{"formula": "amorphous Al2O3 with 7.2 OH groups/nm²", "case": "surface Al atom (bonded to 5 O, and to Cl of the adsorbate; 2.0 Å below the adsorbate-free surface's top heavy atom) beside intact adsorbed HfCl4, coverage 0.90 per nm²", "xc": "HSE06 ΔSCF on r2SCAN+rVV10 geometries", "remark": "its lab check passed, but had no case like this; one small patch, and a learned potential made the glass; the surface is metastable, as it has a lower form; a bond of the surface opens", "core-level Al 2p3/2 binding-energy shift (relative to the substrate's own line) [eV]": 0.59}